amorphous HfO2 with 6.7 OH/nm², reaction O-[C3H9Si]* + InMe3 → O-InMe2* + [C3H9Si]Me (InMe3 = trimethylindium) at a full inhibitor layer of (dimethylamino)trimethylsilane (bound by SiMe3(NMe2) + H* → SiC3H9* + C2H7N; 2.5 per nm²), 1.19 nm² supercell, gas pressure 10 Pa
functional: transition-state theory on HSE06-D3(BJ)//r2SCAN+rVV10
remark: not checked against measurements; from a constrained structure, not a true saddle; one patch of a glass that a learned potential made; with estimated vibrations
log10(net TOF / s⁻¹) at 150 °C, without competing reactions: -16.4
log10(net TOF / s⁻¹) at 250 °C, without competing reactions: -13.9
log10(net TOF / s⁻¹) at 350 °C, without competing reactions: -12.3